Simulation summary

Compound	Space group	System	Method	Remark	Surface energy per unit area [J m⁻²]
tetragonal BeHg$_3$Te$_4$	I$\bar{4}$2m	(1 0 0) surface plane, 15.7 Å film	HSE06	doubtful: the cells may differ in a second way, such as a distortion that only some of them made, so their differences needn't come from the stated change	0.42